compound, functional, result
"a Σ27(115) grain boundary in Cu with S for its roomy atom, in a 2-fold cell", "LDA (VASP, on a learned potential's structure, mesh ang: 32)", GB segregation energy E_seg per defect -0.47 eV; grain boundary energy per unit area 0.64 J m⁻²
"a Σ5(210) grain boundary in Cu with C in hole 3, in a 2-fold cell", "r2SCAN (VASP, on a learned potential's structure, cutoff ev: 450, mesh ang: 32)", GB segregation energy E_seg per defect -0.88 eV; grain boundary energy per unit area 0.52 J m⁻²
a (10-13) grain boundary in Ru with O in hole 1 and O in hole 2 and O for its tight atom, "r2SCAN (VASP, on a learned potential's structure, cutoff ev: 450, mesh ang: 32, semicore: True)", GB segregation energy E_seg per defect -1.32 eV; grain boundary energy per unit area -2.03 J m⁻²
Σ5(310) CSL boundary of Mo (cell enlarged 2-fold) hosting O in interstitial cavity 1, "r2SCAN (VASP, on a learned potential's structure, coarse mesh)", GB segregation energy E_seg per defect -2.15 eV; grain boundary energy per unit area 0.73 J m⁻²
Σ = 13 (510) molybdenum grain boundary with C inserted into interstice 1, "r2SCAN (our DFT code, on a learned potential's structure, coarse mesh)", GB segregation energy E_seg per defect -2.26 eV; grain boundary energy per unit area 0.53 J m⁻²
Σ27(552) grain boundary in Mo with S at interstitial site 1, DFT-r2SCAN, GB segregation energy E_seg per defect -2.67 eV; grain boundary energy per unit area 1.09 J m⁻²; excess volume Vex 0.569 Å; grain boundary specific resistivity 0.862 fΩ m²
Ru (101̄2) GB structure 2 with C_i at site 3 and C_Ru at the loose site, "r2SCAN (our DFT code, on a learned potential's structure, coarse mesh)", GB segregation energy E_seg per defect -0.0100 eV; grain boundary energy per unit area 1.42 J m⁻²
Cu Σ3(111) with O_Cu at the tight GB site (7× cell), DFT-r2SCAN, GB segregation energy E_seg per defect 0.23 eV; grain boundary energy per unit area 0.12 J m⁻²; excess volume Vex 0.241 Å; grain boundary specific resistivity 0.434 fΩ m²